| Compound | Case | Functional | Si(central)–O(leaving) Wiberg index | Intrinsic atomic orbital partial charge on the central silicon atom [e] | IAO charge on the leaving O [e] |
|---|---|---|---|---|---|
| the first intermediate in the aqueous cleavage of the Si-O bond of SiF3-OGe(OH)3 (a cluster model of SiGe's oxide) by HF2⁻ | 3 further explicit waters, etchant at 1 mol/L, associative path; at this point: adduct | ωB97M-V/SMD//B3LYP-D4 | 0.70 | 2.04 | -0.99 |
| fifth transition state in the aqueous cleavage of the Si-O bond of SiF3-OGe(OH)3 (a cluster model of SiGe's oxide) by H3PO4 | 3 further explicit waters, etchant at 1 mol/L, associative path; at this point: Si-O breaks | ωB97M-V/SMD//B3LYP-D4 | 0.04 | 2.00 | -0.85 |